Compound; Space group; System; Theory; Remark; Result
FeCo7; Fm-3m; Mn substituting for Fe, 1 in 4; r²SCAN; doubtful; net spin moment of the cell 62.3 μB
Ni6Cu7Al; Amm2; Au incorporated on the Ni sublattice (site 6 of 6), Au doping level: 16.7%; GGA-PBEsol; doubtful; net spin moment of the cell 0.441 μB
MgCo2BiO6; R3; neutral Bi vacancy, 40-atom supercell; HISS; -; "net spin moment of the cell 1 μB; largest spin moment on one atom 0.284 μB"
LiTaIrAl; F-43m; neutral Ir vacancy, 32-atom supercell; mTASK; -; "net spin moment of the cell 1 μB; largest spin moment on one atom 0.148 μB"